Calculated properties

Sc2AuGa3 (space group P3m1, No. 156) / LAK (remark: doubtful: it includes the strain energy of another functional's geometry) / ΔH_f -0.66 eV atom⁻¹
YGeTaO6 (space group P-31c, No. 163) / rSCAN (remark: doubtful: it includes the strain energy of another functional's geometry) / ΔH_f -2.94 eV atom⁻¹
VSnSe2Te2 (space group P2/m, No. 10) / optB88-vdW (remark: not the ground state; doubtful: it includes the strain energy of another functional's geometry) / ΔH_f -0.32 eV atom⁻¹
NaLaIn2I6 (space group R3, No. 146) / vdW-DF-C09 (remark: doubtful: it relaxed to a cell whose proportions differ from the given one's by over 8%) / ΔH_f -1.52 eV atom⁻¹
ZrW2HfC4 (space group C2/m, No. 12) / LDA (remark: doubtful: it includes the strain energy of another functional's geometry) / ΔH_f -0.53 eV atom⁻¹
BaEr2NiO5 (space group Immm, No. 71) / r2SCAN / ΔH_f -3.10 eV atom⁻¹
VMoPt8 (space group P4/m, No. 83) / r2SCAN+rVV10 / ΔH_f -0.33 eV atom⁻¹
ZnSe (space group P63mc, No. 186), started as P63mc (form 1) / LDA (remark: doubtful: it includes the strain energy of another functional's geometry) / ΔH_f -0.64 eV atom⁻¹; vs experiment: ZnSe (F-43m): formation enthalpy -163.2 kJ/mol (298 K)
MnFeCo4Ga2 (space group P4/mmm, No. 123) / r2SCAN / ΔH_f -0.26 eV atom⁻¹
Lu2SbO2 (space group I4/mmm, No. 139) / BLYP (remark: doubtful: it includes the strain energy of another functional's geometry) / ΔH_f -2.69 eV atom⁻¹
RbKGe2H6 (space group Pm, No. 6) / LDA / ΔH_f -0.29 eV atom⁻¹
HfZrTiN3 (space group P21/m, No. 11) / LAK (remark: doubtful: it includes the strain energy of another functional's geometry) / ΔH_f -1.80 eV atom⁻¹
RuAgCo (space group Pmm2, No. 25) / PET-OMat-S (machine-learned potential) / ΔH_f 0.42 eV atom⁻¹
Nb3Se2Te4 (space group P-6m2, No. 187) / LDA (remark: doubtful: it includes the strain energy of another functional's geometry) / ΔH_f -0.56 eV atom⁻¹
LiCd2GaSe3S (space group P1, No. 1) / r2SCAN / ΔH_f -0.90 eV atom⁻¹
Mg3Zn3Se5Te (space group P3m1) / PET-OMat-S (machine-learned potential) / ΔH_f -0.93 eV atom⁻¹
V2GaB (space group P63/mmc, No. 194) / PET-OMAD-S (machine-learned potential) / ΔH_f -0.37 eV atom⁻¹
Li2BaPH (space group Cmcm) / r2SCAN / ΔH_f -0.89 eV atom⁻¹
Ga4Al3P3As4 (space group Imm2, No. 44) / SevenNet-0 (machine-learned potential) / ΔH_f -0.46 eV atom⁻¹
CuH4WNTe4 (space group I-4, No. 82) / rev-vdW-DF2 / ΔH_f -0.08 eV atom⁻¹
LuScH2Br4 (space group P-6) / MS0 (remark: doubtful: it includes the strain energy of another functional's geometry) / ΔH_f -1.56 eV atom⁻¹
Y6UO12 (space group R-3, No. 148) / PBEsol / ΔH_f -3.61 eV atom⁻¹
Sc2H2IBr3 (space group P3m1, No. 156) / r2SCAN+D3(BJ) / ΔH_f -1.58 eV atom⁻¹
Bi2STeH2 (space group P-3m1, No. 164) / MS1 / ΔH_f 0.23 eV atom⁻¹